DFT results

formula & system & method & mean length of its P-In bonds to the surface before the kick [Å] & Bader charge on the kicked P atom before the kick [e] & mean Bader charge on the bonded In neighbors before the kick [e] \\
\hline
pristine (110) facet of InP & recoil ejection of P from the surface, kick along the outward normal to the P atom, which has 3 P-In bonds to the surface and lies 0.01 Å below the highest atom, 1.47 nm² cell at 0 K & DFT (r2SCAN) & 2.53 & -0.80 & 0.86 \\